First-principles data

At the rSCAN level, IrZn₆ (Fm3̄m) shows a density of states within about 0.2 eV of the Fermi level of 0.293 states/eV per atom.